First-principles data

compound & symmetry & system & theory & result \\
\hline
D88 pentatitanium trisilicide & - & C substituting for Si (C$_{\mathrm{Si}}$), doped with 8.33% carbon & r2SCAN & DOS within ~0.4 eV of E$_{F}$ 0.647 states/eV per atom \\
C1 Hf3 N3 Zr3 & No. 8 & Bi substituting for Hf (Bi$_{\mathrm{Hf}}$) (next to 3 N), 1 of 9 replaced & r2SCAN & DOS within ~0.4 eV of E$_{F}$ 0.386 states/eV per atom \\
Au3Cu & Pm-3m & W substituting for Au, 1 in 24 & r²SCAN+rVV10 & DOS within ~0.4 eV of E$_{F}$ 0.398 states/eV per atom \\
Al3 Zr5 & No. 140 & - & MS-PBEl & DOS within ~0.4 eV of E$_{F}$ 1.075 states/eV per atom \\
Hf1 Pd1 Sb1 & No. 62 & - & PBEsol & DOS within ~0.4 eV of E$_{F}$ 0.424 states/eV per atom \\
cubic BaNbO$_{3}$ & - & W substituting for Nb (W$_{\mathrm{Nb}}$), 1 of 7 replaced & rev-vdW-DF2 & DOS within ~0.4 eV of E$_{F}$ 0.260 states/eV per atom \\
δ-Pd$_{2}$Al$_{3}$ & - & Ge substituting for Pd (Ge$_{\mathrm{Pd}}$), doped with 5.56% germanium & LDA & DOS within ~0.4 eV of E$_{F}$ 0.223 states/eV per atom \\
Ag4 Mg6 Y1 & No. 187 & Ca substituting for Mg (Ca$_{\mathrm{Mg}}$) (4-fold site), 1 of 18 replaced & HSEsol & DOS within ~0.4 eV of E$_{F}$ 0.380 states/eV per atom \\
Cu1 Nb6 P2 & No. 189 & - & AM05 & DOS within ~0.4 eV of E$_{F}$ 0.747 states/eV per atom \\
Ge5 Sn1 Y8 & No. 82 & neutral Ge vacancy (V$_{\mathrm{Ge}}$) (site 1 of 2), calculated in a cell of 28 atoms & PBEsol & DOS within ~0.4 eV of E$_{F}$ 0.645 states/eV per atom \\
C7 Nb4 Ta3 & No. 166 & - & PBEsol & DOS within ~0.4 eV of E$_{F}$ 0.335 states/eV per atom; G$_{H}$ 227.0 GPa; Young's modulus (Voigt–Reuss–Hill average) 554.2 GPa; second-order elastic constant C$_{11}$ 620.2 GPa; second-order elastic constant C$_{12}$ 163.2 GPa; second-order elastic constant C$_{13}$ 208.1 GPa \\
ZrMn4In & F-43m & - & OFR2 & DOS within ~0.4 eV of E$_{F}$ 0.899 states/eV per atom; spin polarisation near the Fermi level -26.47 %; maximum local spin moment 3.457 μ_B \\